* Sr3ZnTa2O9 (strontium zinc tantalate) (space group No. 164), (0001) slab, half a layer of Zn termination above Sr: DFT-r2SCAN calculated surface bandgap E_g 3.31 eV
* LiInNb3Cl9 (space group P-1), (001) surface, ending in Cl over In and Cl: DFT-r2SCAN calculated surface bandgap E_g 1.02 eV
* Ba2LaO6Sb (space group No. 148), (10-11) slab, half a layer of La termination above O: DFT-r2SCAN calculated surface bandgap E_g 2.22 eV
* Cu2HgS3SiTe (space group No. 8), (010) slab, CuS termination above HgSiTeS: DFT-r2SCAN calculated surface bandgap E_g 0.52 eV
* 2H-silver gallium oxide, (21-30) slab, AgO2 termination above 2 Ga: DFT-r2SCAN calculated surface bandgap E_g 1.13 eV
* O6PdPt2Zn (space group No. 65), (021) slab, 2 O termination above O: DFT-r2SCAN calculated surface bandgap E_g 0.47 eV
* Na2O4Pd3 (space group No. 71), (001) slab, Na termination above 2 O: DFT-r2SCAN (remark: The ionisation energy lies outside the usual range, so it may be wrong) calculated surface bandgap E_g 0.58 eV
* C2CoO6Sr (space group No. 2), (1-11) slab, O termination above O and SrCoC2O2: r2SCAN+U calculated surface bandgap E_g 3.22 eV
* BaSrTiSe4 (space group P21/m), (10-1) surface, ending in Sr over Se: r2SCAN+rVV10 calculated surface bandgap E_g 2.04 eV
* pyroxene Ge2NaO6V, (110) slab, O termination above VO: r2SCAN+U calculated surface bandgap E_g 1.22 eV
* AgAl3As2Te2 (space group P-4m2), (114) surface, ending in AlAsTe over AgAl: r2SCAN+rVV10 calculated surface bandgap E_g 0.80 eV
* BaGeSe4Zn (space group No. 40), (110) slab, 2 Se termination above BaZnGe: r2SCAN+rVV10 calculated surface bandgap E_g 1.82 eV
* piemontite (Al2Ca2HMnO13Si3), (100) slab, Ca termination above O, O and O: r2SCAN+U calculated surface bandgap E_g 0.77 eV
* VSe (space group P63/mmc), (11-20) surface, ending in Se over V: DFT-r2SCAN calculated surface bandgap E_g 0.87 eV
* LiO3 (space group Imm2), (110) surface, ending in O over LiO: DFT-r2SCAN calculated surface bandgap E_g 1.46 eV
* RbCdZrF7 (space group Cmcm), (110) surface, ending in half a plane of Rb over F: DFT-r2SCAN calculated surface bandgap E_g 5.46 eV
* Cd2HgS2Se (space group No. 36), (310) slab, Cd2HgS2Se termination above Cd2HgS2Se: r2SCAN+rVV10 calculated surface bandgap E_g 0.70 eV
* germanium-III, (101) slab, Ge termination above 2 Ge: DFT-r2SCAN calculated surface bandgap E_g 0.32 eV
* Cu2Mg7O9 (space group P-1), (023) surface, ending in Cu2Mg7O9 over Cu2Mg7O9: DFT-r2SCAN calculated surface bandgap E_g 0.43 eV
* CuZrF6 (copper(II) hexafluorozirconate) (space group No. 2), (010) slab, F termination above 2 F: DFT-r2SCAN calculated surface bandgap E_g 1.18 eV
* MoNaO5Sb (space group No. 14), (110) slab, O termination above O, O, Mo and MoSbO: DFT-r2SCAN calculated surface bandgap E_g 3.36 eV
* HfSi2O6 (space group C2/c), (11-1) surface, ending in O over Si: DFT-r2SCAN calculated surface bandgap E_g 5.18 eV
* beta-boron oxide (space group No. 36), (110) slab, BO termination above O: DFT-r2SCAN calculated surface bandgap E_g 7.46 eV
* MnSc2Se4 (space group No. 227), (111) slab, half a layer of Sc termination above Mn: DFT-r2SCAN calculated surface bandgap E_g 0.86 eV
* Ba2GaS5Sb (space group No. 62), (100) slab, S termination above Sb: r2SCAN+rVV10 calculated surface bandgap E_g 2.38 eV
* As4Ca3Ge2 (space group No. 14), (10-1) slab, Ge termination above Ge and CaAs2: DFT-r2SCAN calculated surface bandgap E_g 0.92 eV
* CaH2P2O7 (calcium acid pyrophosphate) (space group No. 15), (112) slab, H termination above O, O, O and H: DFT-r2SCAN calculated surface bandgap E_g 5.99 eV
* X2-erbium monosilicate (space group No. 15), (001) slab, Er termination above O, O, O, Er and 2 O: DFT-r2SCAN (remark: 4f levels left out) calculated surface bandgap E_g 4.61 eV
* Ag2GeS3 (space group No. 36), (100) slab, AgS termination above GeS: DFT-r2SCAN calculated surface bandgap E_g 0.94 eV
* Ag2GeS4Sn (space group No. 31), (120) slab, Sn termination above AgS2 and S: DFT-r2SCAN calculated surface bandgap E_g 1.77 eV
* Ho(OH)3 (space group P63/m), (10-11) surface, ending in half a plane of H over O, half a plane of H and O: DFT-r2SCAN (remark: 4f levels left out) calculated surface bandgap E_g 4.21 eV
* Ba5Si8O21 (space group C2/c), (100) surface, ending in O over Ba: DFT-r2SCAN calculated surface bandgap E_g 4.50 eV